First-principles data

compound & system & theory & remark & energy change on moving the solute from a substitutional site in bulk MoSi$_2$ to the segregation site [eV] \\
\hline
Mg substituting for Si at the (112)[1-10] symmetric tilt grain boundary in C11b MoSi2 & substituting for Si 2.8 Å from the boundary plane, one solute atom per 0.82 nm² & r2SCAN & not checked against measurements & -0.32 \\